Simulation summary

We ran DFT-PBE on D03 Cr3Al (space group Fm-3m) (remark: doubtful) and found that its N(E) within ~0.2 eV of E_F is 0.356 states/eV per atom, its average v_F is 2.148 10⁵ m/s, its spin polarisation near the Fermi level is -38.95 % and its highest spin magnetic moment among all atomic sites is 2.148 μB.